Simulation summary

* trigonal Cu3In intermetallic (P-3m1, No. 164), in the unit cell of Ag3In: DFT (PBEsol) DOS within ~0.2 eV of EF 0.351 states/eV per atom
* WN (P63mc), +3% shear strain between [0001] and [1-100]: r2SCAN meta-GGA DOS within ~0.2 eV of EF 0.667 states/eV per atom, average Fermi velocity 3.927 10⁵ m/s, E_strained − E_unstrained 2.219 meV per atom, τ 1.981 GPa